Simulation summary

r2SCAN+rVV10 run on O vacancy near the a-HfO2/monolayer-WSe2 interface, layer: amorphous HfO2, distance from interface 1: 5.2 Å, bonded atoms: 4 Hf (remark: one site in one model; a nearby site is lower; a lower state of another sort isn't counted; a lower structure may be missing; the same calculation in HSE06 missed its lab check) finished: transition level above valence band of monolayer WSe2 (+2/0) = 0.93 eV
HISS run on near-interface W vacancy in the hBN/1L WSe2 heterostructure, 3.2 Å from interface 2 on the monolayer WSe2 side, 6-fold Se-coordinated site (remark: one site in one model; includes a wider rearrangement of the stack; the carrier is trapped on other atoms nearby; not converged with the cell's size; the same calculation in HSE06 missed its lab check) finished: transition level above valence band of monolayer WSe2 (0/-1) = 0.56 eV, transition level above valence band of monolayer WSe2 (-1/-2) = 1.20 eV
TASK run on Se vacancy with added 2 F near the interface of amorphous Al2O3 on monolayer WSe2, z = 1.6 Å into the WSe2 monolayer, with z = 0 at interface 1 (remark: one site in one model; one charge is only metastable; the passivant doesn't stay bonded at the defect; includes a wider rearrangement of the stack; the same calculation in HSE06 missed its lab check) finished: transition level above valence band of monolayer WSe2 (-1/-2) = 1.58 eV, transition level above valence band of monolayer WSe2 (-1/-3) = 1.54 eV